DFT results

tetragonal spinel cupric chromite(110) surface, terminated by 2 O over 2 Cr, from the bulk band edges by DFT-r2SCAN → E_vac − E_VBM 5.22 eV
Zr2Ni2GaBi in I-42d, (001) surface, ending in Zr over GaBi, from the bulk band edges by DFT-r2SCAN → E_vac − E_VBM 4.28 eV
Mg2ScNbO6(11-20) surface in R3, terminated by O over 2 O, from the bulk band edges by DFT-r2SCAN → E_vac − E_VBM 7.35 eV
Ca3As2 in P-3m1, (10-11) surface, ending in Ca over As, from the bulk band edges by r2SCAN+rVV10 → E_vac − E_VBM 3.07 eV